First-principles data

Within r²SCAN, the (101) surface plane of Pr5GeSi2 [I4/mcm, no. 140] (terminated by a half-occupied layer of Pr over Pr and Si) is found to have a Pr surface-atom displacement along the outward normal, referenced to the slab center of -0.18 Å. Within r²SCAN, the (001) surface plane of Pd5SnP (palladium tin phosphide) [P4/mmm, no. 123] (terminated by a half-occupied layer of P over 2 Pd) is found to have a P surface-atom displacement along the outward normal, referenced to the slab center of -0.36 Å. Within r²SCAN, the (001) surface plane of orthorhombic KCdF3 (terminated by 2 F over F) is found to have a F surface-atom displacement along the outward normal, referenced to the slab center of -0.30 Å. The (111) surface of ScRh3 [Pm-3m] (ending in ScRh3 over ScRh3) was studied in r²SCAN, where its Sc surface-atom displacement along the outward normal, referenced to the slab center equals -0.03 Å and its Rh surface-atom displacement along the outward normal, referenced to the slab center equals -0.07 Å.